Crystal & Symmetry & Case & Method & Result \\
\hline
InReO$_5$ & I$\bar{4}$ & - & r²SCAN & ρ$_{calc}$ 5.75 g/cc; cohesive energy (E$_{coh}$) 5.12 eV per atom \\
CaNbF$_6$ & R$\bar{3}$m & - & r²SCAN & ρ$_{calc}$ 2.72 g/cc; decomposition energy (negative if stable) 28 meV/atom; cohesive energy (E$_{coh}$) 5.35 eV per atom \\
NaNb9W4S2 & P4/mmm & - & r²SCAN & ρ$_{calc}$ 10.02 g/cc; decomposition energy (negative if stable) 74 meV/atom; cohesive energy (E$_{coh}$) 6.36 eV per atom; DOS at the Fermi level 0.72 per eV per atom \\
KAlSi3CS6 & R3m & - & r²SCAN+rVV10 & ρ$_{calc}$ 2.63 g/cc; decomposition energy (negative if stable) 126 meV/atom; cohesive energy (E$_{coh}$) 4.62 eV per atom \\
K$_{16}$Cd$_8$Te$_{15}$ & C2 & - & r²SCAN+rVV10 & ρ$_{calc}$ 3.89 g/cc; decomposition energy (negative if stable) 31 meV/atom; cohesive energy (E$_{coh}$) 2.60 eV per atom \\
ScZr$_3$N$_5$ & Cm & - & r²SCAN & ρ$_{calc}$ 5.46 g/cc; decomposition energy (negative if stable) 18 meV/atom; cohesive energy (E$_{coh}$) 6.87 eV per atom \\
Ca$_{14}$Ti$_{13}$H$_2$O$_{39}$ & Pm & - & r²SCAN+U & ρ$_{calc}$ 3.80 g/cc; decomposition energy (negative if stable) 32 meV/atom \\
CrPt$_4$Ga$_2$ & Pnma & - & r²SCAN & ρ$_{calc}$ 15.57 g/cc; decomposition energy (negative if stable) 46 meV/atom; cohesive energy (E$_{coh}$) 5.10 eV per atom; DOS at the Fermi level 0.33 per eV per atom \\
KAu3Pb6 & P21/m & - & r²SCAN & ρ$_{calc}$ 11.06 g/cc; decomposition energy (negative if stable) 2 meV/atom; cohesive energy (E$_{coh}$) 2.96 eV per atom; DOS at the Fermi level 0.34 per eV per atom \\
ScPd$_5$Si & P4/mmm & - & r²SCAN & ρ$_{calc}$ 9.29 g/cc; decomposition energy (negative if stable) -43 meV/atom; cohesive energy (E$_{coh}$) 5.01 eV per atom; DOS at the Fermi level 0.16 per eV per atom \\
SrZrN$_2$ & R$\bar{3}$m & no spin & r²SCAN & ρ$_{calc}$ 5.89 g/cc; cohesive energy (E$_{coh}$) 5.82 eV per atom \\
Sr$_2$Pb$_6$La$_4$V$_5$S$_{22}$ & P$\bar{1}$ & - & r²SCAN+rVV10 & ρ$_{calc}$ 5.50 g/cc; decomposition energy (negative if stable) 2 meV/atom; cohesive energy (E$_{coh}$) 4.90 eV per atom; DOS at the Fermi level 0.00 per eV per atom \\
NiZnP & F$\bar{4}$3m & - & r²SCAN & ρ$_{calc}$ 6.39 g/cc; decomposition energy (negative if stable) 88 meV/atom; cohesive energy (E$_{coh}$) 3.47 eV per atom; DOS at the Fermi level 0.42 per eV per atom \\
Ir$_2$Ga & P2/m & no spin & r²SCAN & ρ$_{calc}$ 17.84 g/cc; cohesive energy (E$_{coh}$) 5.95 eV per atom; DOS at the Fermi level 0.51 per eV per atom \\
La$_5$Al$_3$Ti$_3$O$_{18}$ & C2/m & - & HSE & ρ$_{calc}$ 5.97 g/cc; decomposition energy (negative if stable) 22 meV/atom \\
BiW$_2$O$_7$ & I4/mmm & - & r²SCAN+rVV10 & ρ$_{calc}$ 9.51 g/cc; decomposition energy (negative if stable) 161 meV/atom; cohesive energy (E$_{coh}$) 5.90 eV per atom; DOS at the Fermi level 0.13 per eV per atom \\